Calculated properties

Q: What does HSE06 give for Mn replacing vanadium (Mn_V) in rhombohedral Ti2VMoC4 (R3m, rhombohedral) (1 in every 4 substituted) (remark: doubtful)?
A: The net spin moment of the cell is 4.825 μB.

Q: What does r2SCAN+rVV10 give for the (100) facet of tetragonal Ni2Si (P4/nmm, tetragonal) (d_slab = 5.1 Å)?
A: The work function is 4.8 eV.
When Ni2Si (Pnma) is measured, the work function is 4.9 eV.

Q: What does PBEsol give for monoclinic Sr3Au2Sn2Pb2 (Cm, monoclinic)?
A: The density is 8.403 g/cm³, the mean distance to the nearest neighbour is 2.949 Å, the lattice constant a is 11.58 Å, the lattice constant b is 4.919 Å, the lattice constant c is 9.430 Å and the β of the conventional cell is 105.7 °.

Task: estimate the Stillinger-Weber (force field) result for tetragonal ordered ZnS0.8Te0.2 (I-4, tetragonal) (remark: without LO-TO splitting).
Answer: highest zone-center phonon frequency 453 cm-1

Q: What does PBEsol give for a neutral Sn-site vacancy (V_Sn) in cubic Sn3Sb4 (P-43m, cubic) (28-atom supercell) (remark: doubtful: the moment doesn't fit the electron count, so bands are partly filled on this k-mesh)?
A: The net spin moment of the cell is 0.597 μB and the largest spin moment on one atom is 0.049 μB.

Task: estimate the SevenNet-l3i5 (machine-learned potential) result for tetragonal YFeIrSi2 (I-4m2, tetragonal).
Answer: bulk modulus 158 GPa

Task: estimate the LDA result for a sheet of monoclinic WMoVSe6 (Cm, monoclinic) (1 layer thick).
Answer: net magnetic moment 0.1 μB/atom

Q: What does TM give for tetragonal TiNi (P4/nmm, tetragonal)?
A: The density of states within about 0.4 eV of the Fermi level is 1.176 states/eV per atom.

Task: estimate the HSE06 result for Mg replacing In (Mg_In) in trigonal LaNiIn (P31m, trigonal) (1 in every 9 substituted).
Answer: density of states within about 0.4 eV of the Fermi level 0.558 states/eV per atom

Task: estimate the PET-OMAD-S (machine-learned potential) result for the (10-10) surface of Ca2RuGa3 (P63/mmc) (14.2 Å film).
Answer: surface energy 0.8 J/m2

Task: estimate the PET-OMat-S (machine-learned potential) result for vanadium replacing Cr in cubic CrIr3 (Pm-3m, cubic) (1 in every 8 substituted).
Answer: substitution energy -1.0 eV

Task: estimate the r2SCAN+SOC result for a neutral Au-site vacancy (V_Au) (next to 3 As) in hexagonal Ba2Au2SnAs (P-6m2, hexagonal) (24-atom supercell).
Answer: density of states within about 0.4 eV of the Fermi level 0.531 states/eV per atom

Q: What does LDA give for tetragonal PdNi4Cu4 (I4/mmm, tetragonal)?
A: The density of states within about 0.2 eV of the Fermi level is 1.276 states/eV per atom, the spin polarisation near the Fermi level is -27.48 % and the largest spin moment on one atom is 0.168 μB.

Q: What does vdW-DF3-opt1 give for the (101) facet of tetragonal La2Pd2Ge (P4/mbm, tetragonal) (d_slab = 10.6 Å)?
A: The density of states within about 0.2 eV of the Fermi level is 0.579 states/eV per atom.

Task: estimate the r2SCAN result for the (010) facet of monoclinic Hg2Zn3S4Se (Cm, monoclinic) (d_slab = 5.9 Å).
Answer: electron affinity 4.1 eV

Q: What does rev-vdW-DF2 give for the (100) facet of tetragonal LaCuIrGe2 (I-4m2, tetragonal) (d_slab = 8.3 Å)?
A: The density of states within about 0.2 eV of the Fermi level is 0.600 states/eV per atom.

Task: estimate the r2SCAN result for Sb replacing Co (Sb_Co) in double perovskite Ba2CoWO6 (1 in every 4 substituted).
Answer: density of states within about 0.4 eV of the Fermi level 0.229 states/eV per atom, spin polarisation near the Fermi level -89.30 %, net spin moment of the cell 7.771 μB and largest spin moment on one atom 2.492 μB

Task: estimate the r2SCAN result for the (010) facet of monoclinic ordered GaP0.6As0.4 (Cm, monoclinic) (d_slab = 3.9 Å).
Answer: ionization energy 5.7 eV

Q: What does HSE06 give for a (11-20) film of PdSnSe2 (ca. 8 Å thick, in the ordered crystal's own setting, outermost Sn sites occupied by Ge)?
A: The computed band gap is 0.0 eV.

Q: What does HISS give for a sheet of monoclinic ZrSSe (P2/m, monoclinic) (3-layer)?
A: The mean electron effective mass is 0.41 m_e.

Q: What does r2SCAN give for monoclinic Hf4Zn2In5 (P2/m, monoclinic)?
A: The bulk modulus is 102 GPa.

Q: What does HSE06 give for cubic Ta12Sn3Au (Fm-3, cubic)?
A: The computed band gap is 0.0 eV.

Q: What does TM give for MoMnIrSi (F-43m) (remark: doubtful)?
A: The net magnetic moment is 0.5 μB/atom.

Q: What does LDA give for the (110) facet of cubic TiNbMnRu (F-43m, cubic) (d_slab = 4.3 Å)?
A: The net magnetic moment is 0.5 μB/atom.